DFT results

compound; symmetry; system; method; calculated energy gap [eV]
Pb5CdSe3Te3; P3m1; -; DFT (LDA); 0.47
Ba3Cu6SiGe2; C2/c, no. 15; -; HSEsol; 0.00
Pd8Ni3Pt; P1, no. 1; under uniaxial strain of +0.8% in the [100] direction; hybrid DFT (HSE06); 0.00
Pd6NiBi; P4/mmm, no. 123; under uniaxial strain of -2% in the [001] direction; DFT (PBEsol); 0.00
CoCu2; P-3m1, no. 164; (0001) in-plane biaxial strain of +1.5%; DFT (LDA); 0.00
Mg2Cd3S3Se2; Imm2, no. 44; under uniaxial strain of +1% in the [001] direction, other dimensions fixed; PBEsol+D3(BJ); 1.36
CaZnO2; P21/m, no. 11; at p = 2 GPa; HSEsol; 3.60
tetragonal scheelite bismuth vanadate; -; -; TASK; 2.89